Calculated properties

| Crystal | Symmetry | System | Functional | Remark | Substitution energy E_sub [eV] |
|---|---|---|---|---|---|
| NbNiB | #189 | point defect Fe_Ni, substitution level 1/9 | SevenNet-l3i5 (machine-learned potential) | - | -0.11 |
| MgPbSnS3 | P3m1 | Al substituting for Sn, 1 in 4 | r2SCAN+rVV10 | - | -0.24 |
| Sc3O | #167 | point defect La_Sc, substitution level 1/24 | PET-OMat-S (machine-learned potential) | - | 0.58 |
| Ti2GaC MAX phase | #194 | point defect Tl_Ga, substitution level 1/8 | PET-OMAD-S (machine-learned potential) | - | 0.74 |
| Ga4NPAs2 | #38 | point defect Te_As, substitution level 1/8 | SOGGA11 | doubtful: it includes the strain energy of another functional's geometry | 0.00 |
| orthorhombic MgSiN2 | Pna21 | F substituting for N (site 2 of 2), 1 in 16 | HSE | - | 1.12 |
| Sr2HfS4 | #55 | point defect F_S (next to 2 Hf), substitution level 1/16 | r²SCAN | - | -1.04 |
| MoB3 | #166 | point defect P_B, substitution level 1/24 | LDA | doubtful: it includes the strain energy of another functional's geometry | 1.84 |
| Hf2MnRh | #123 | point defect Cu_Mn, substitution level 1/8 | GGA-PBEsol | - | 0.61 |
| FeSi-type RuSi | - | point defect Mn_Si, substitution level 1/16 | HSE | doubtful: it includes the strain energy of another functional's geometry | 2.18 |
| TaB | #63 | point defect Cd_Ta, substitution level 1/14 | WC | doubtful: it includes the strain energy of another functional's geometry | 4.45 |
| TiMo2Al | #216 | point defect Ni_Al, substitution level 1/16 | r2SCAN+rVV10 | doubtful | -0.04 |
| Y4SiAs2Se | #119 | point defect Sb_As (site 2 of 2), substitution level 1/8 | HSE | - | 1.15 |
| Rb2VF4 | #139 | point defect Ba_Rb, substitution level 1/8 | r2SCAN+rVV10 | - | 0.93 |
| TiTaC | #160 | point defect Sn_Ta (site 1 of 2), substitution level 1/8 | r²SCAN | - | 2.75 |
| Sr2CuO2ClBr | I4mm | K substituting for Sr (site 1 of 2), 1 in 10 | GGA-PBEsol | - | 3.27 |
| PbSn2ZnS4 | #1 | point defect Al_Zn, substitution level 1/4 | HSE | doubtful: it includes the strain energy of another functional's geometry | -0.04 |
| Ga2NP | #160 | point defect In_Ga (next to 4 N), substitution level 1/16 | vdW-DF-cx | doubtful: it includes the strain energy of another functional's geometry | 0.47 |
| MnAu5Al | #123 | point defect Zn_Mn, substitution level 1/4 | SevenNet-0 (machine-learned potential) | - | -0.35 |
| TiRu2NiAl2 | P4mm | Mo substituting for Ti, 1 in 4 | OFR2 | doubtful: it includes the strain energy of another functional's geometry | 1.91 |
| Be2Zn2STe3 | P-4m2 | Au substituting for Be, 1 in 8 | BEEF-vdW | - | 1.25 |
| ordered LiNbSe1.5S0.5 | #156 | point defect Hf_Nb (next to 3 S and 3 Se), substitution level 1/8 | rev-vdW-DF2 | doubtful: it includes the strain energy of another functional's geometry | -0.82 |
| geikielite (MgTiO3) | #148 | point defect Ba_Mg, substitution level 1/14 | r2SCAN+SOC | - | 2.10 |
| YZnGa5 | #123 | point defect Sn_Ga (11-fold site), substitution level 1/20 | optPBE-vdW | doubtful: it includes the strain energy of another functional's geometry | 0.37 |